DFT results

At the rev-vdW-DF2 level, SiH2Cl2 on Co/Si-terminated CoSi(100) with 20.5 preadsorbed Co atoms/nm² (surface cell area 1.17 nm²) (remark: it may split as it lands) shows a shortest Cl–Co bond length between adsorbate and surface of 2.44 Å, a length of the Cl–Si bond in the adsorbed state of 2.08 Å and a length of the Si–H bond in the adsorbed state of 1.48 Å.